- K2ThF6 (#139): PBE0 ΔH_f -3.6 eV/atom